1. GaInSSe2 in Cc, (010) in-plane biaxial strain of -0.5%: r2SCAN volume per atom 26.3 Å³/atom
2. ordered Ga0.5Al0.5As0.5Sb0.5 in Pmc21: PBEsol volume per atom 25.7 Å³/atom
3. AlGaInAs3 in P3m1, uniaxially strained by +3% along [0001]: SCAN0 computed minimum direct energy gap 1.598 eV
4. Sr2ZrTiO6 in C2/m: rigid-ion Morse (force field) (remark: without LO-TO splitting) highest optical phonon frequency at Γ 914 cm-1